Simulation summary

compound  symmetry  method  frequency of the lowest Γ-point optical mode (negative values denote imaginary frequencies) [cm⁻¹]
cubic perovskite YAlO3  Pm-3m  MACE-MPA-0 (machine-learned potential)  -47.18